We ran rev-vdW-DF2//r²SCAN+rVV10 on the reaction Hf(NMe2)4 → Hf(NMe2)3* + NMe2* (Hf(NMe2)4 = tetrakis(dimethylamido)hafnium) at a full inhibitor layer of diethyl disulfide (bound by Et2S2 → 2 C2H5S*; 2.5 per nm²), less one molecule per cell, on Ru(0001) (clean surface) (slab cell with a surface area of 1.57 nm²) (remark: not checked against measurements) and found that its ΔE‡ relative to the separated reactants is -0.29 eV, its activation barrier relative to the adsorbed state is 0.57 eV, its inhibitor-induced shift in transition-state energy (inhibited minus uninhibited surface, each at its best site) is 2.27 eV and its ΔE$_{rxn}$ (separated reactants → adsorbed products) is -0.71 eV.